Formula  Case  Functional  Remark  Result
Cl diffusion along the coincidence interface of Ir(111) with bcc Ta(110)  matched at 6:5 surface cells, rotated by 19.5°, Ta strained by 0.8% and -1.3%  GGA-PBEsol  the same calculation in r2SCAN missed its lab check; an idealized interface  energy penalty for substitutional occupancy by Cl relative to its most stable state there 0.08 eV
Cl diffusion along the coincidence interface of Cu(111) with two sheets of graphene  matched at 12:13 surface cells, rotated by 16.1°, graphene strained by -1.5% and -1.5%  rev-vdW-DF2  the same calculation in r2SCAN missed its lab check; an idealized interface  energy penalty for substitutional occupancy by Cl relative to its most stable state there 0.00 eV; energy of the Cl–vacancy pair on the Cu lattice sites above the Cl ground-state configuration there 0.30 eV; relative energy of the Cl interstitial or interstitialcy, referenced to the most stable Cl state there 0.34 eV